Calculated properties

| Crystal | Space group | Method | Result |
|---|---|---|---|
| ScMn2B2 | I4/mmm | r2SCAN meta-GGA | distance between nearest boron atoms 1.79 Å; Mn–B nearest-neighbor distance 2.23 Å; Sc–B nearest-neighbor distance 2.60 Å |
| Zn3V2TeO10 | P21/c | r2SCAN meta-GGA | V–O nearest-neighbor distance 1.66 Å; Te–O nearest-neighbor distance 1.88 Å; Zn–O nearest-neighbor distance 1.89 Å |
| Hf3NiPt2Zn3 | P-62m | r2SCAN meta-GGA | Ni–Zn nearest-neighbor distance 2.46 Å; Pt–Zn nearest-neighbor distance 2.69 Å; Hf–Pt nearest-neighbor distance 2.77 Å |
| EuNpP2 | R-3m | r2SCAN meta-GGA | Np–P nearest-neighbor distance 2.85 Å; Eu–P nearest-neighbor distance 2.99 Å |
| La2AgO | Cmcm | r2SCAN meta-GGA | La–O nearest-neighbor distance 2.52 Å; distance between nearest silver atoms 2.94 Å |
| PdC8O2N2H10I2 | P-1 | r2SCAN+rVV10 | H–C nearest-neighbor distance 1.08 Å; N–C nearest-neighbor distance 1.33 Å; C–O nearest-neighbor distance 1.34 Å; Pd–C nearest-neighbor distance 2.01 Å; Pd–I nearest-neighbor distance 2.62 Å |
| Rb3KAs2O5 | Cm | r2SCAN meta-GGA | As–O nearest-neighbor distance 1.73 Å; K–O nearest-neighbor distance 2.68 Å; Rb–O nearest-neighbor distance 2.74 Å |
| Pd2AsSe3 | C2/m | r2SCAN meta-GGA | Pd–Se nearest-neighbor distance 2.48 Å; Pd–As nearest-neighbor distance 2.54 Å |
| Ag3GaAl4 | Pmn21 | r2SCAN meta-GGA | Ag–Al nearest-neighbor distance 2.62 Å; Ga–Al nearest-neighbor distance 2.72 Å |
| CsRb4H5 | Immm | r2SCAN+rVV10 | Rb–H nearest-neighbor distance 2.94 Å; Cs–H nearest-neighbor distance 3.02 Å |
| SrIn2S4 (strontium indium sulfide) | Cccm | r2SCAN+rVV10 | In–S nearest-neighbor distance 2.43 Å; Sr–S nearest-neighbor distance 3.09 Å |
| TlCeCr2O8 | C2/m | r2SCAN+U | Cr–O nearest-neighbor distance 1.60 Å; Ce–O nearest-neighbor distance 2.38 Å; Tl–O nearest-neighbor distance 2.85 Å |